Calculations on the calcium zinc silicide Ca₄ZnSi₇ (P6̄m2) with r2SCAN, harmonic yield a min ω_opt(Γ) (r2SCAN, < 0 if imaginary) of 62 cm⁻¹, a max. phonon frequency at q = 0 (r2SCAN, without NAC) of 454 cm⁻¹, a lowest wavenumber of the cell-doubling phonons calculated with r2SCAN (negative if imaginary) of 48 cm⁻¹, a frequency of the most unstable phonon mode from r2SCAN (negative, or 0 if all modes are stable) of 0 cm⁻¹, a highest frequency in the r²SCAN phonon dispersion of 454 cm⁻¹ and an average phonon frequency (r2SCAN) of 217 cm⁻¹.
Calculations on AlGa₃Se₃Te (P3m1) with r2SCAN+D4 yield a shear modulus G of 18 GPa and a Young's modulus of elasticity of 44 GPa.